Formula, System, Functional, Remark, Result
gaseous MoCl2I, name: dichloroiodomolybdenum, G0W0@ωB97X-D3(BJ)//ωB97X-D3(BJ), not checked against measurements, "IE of occupied level 13, numbered from the top with degenerate levels merged 13.7 eV; IE of occupied level 14, numbered from the top with degenerate levels merged 13.9 eV; IE of occupied level 15, numbered from the top with degenerate levels merged 21.2 eV; IE of occupied level 16, numbered from the top with degenerate levels merged 25.0 eV"
gaseous Pt(MeCp), name: (methylcyclopentadienyl)platinum, G0W0@ωB97X-D3(BJ)//ωB97X-D3(BJ), not checked against measurements, "IE of occupied level 13, numbered from the top with degenerate levels merged 13.1 eV; IE of occupied level 14, numbered from the top with degenerate levels merged 14.1 eV; IE of occupied level 15, numbered from the top with degenerate levels merged 14.6 eV; IE of occupied level 16, numbered from the top with degenerate levels merged 16.6 eV; IE of occupied level 17, numbered from the top with degenerate levels merged 17.4 eV; IE of occupied level 18, numbered from the top with degenerate levels merged 18.0 eV"